r2SCAN meta-GGA run on amorphous phase of InGaZnO4 (270 K/ps quench), In atom (neighbours O at 2.00, 2.05 and 2.15 Å; nearest metal Zn at 3.01 Å; 1.62 Å from the defect) with the most spin in its sphere at an O vacancy (charge +1; the missing O was bonded to 1 In and 3 Zn; nearest metals In at 1.6 Å, Zn at 1.9 Å, Zn at 2.3 Å, Zn at 2.4 Å and Ga at 3.6 Å) (remark: a learned potential made the glass; this form is never the stable one in HSE06) finished: s-orbital spin population in the atom's PAW sphere = 0.069 electrons, p spin population ρ_p inside the atom's PAW sphere = 0.073 electrons, l = 2 spin population in the atom's PAW augmentation sphere = 0.009 electrons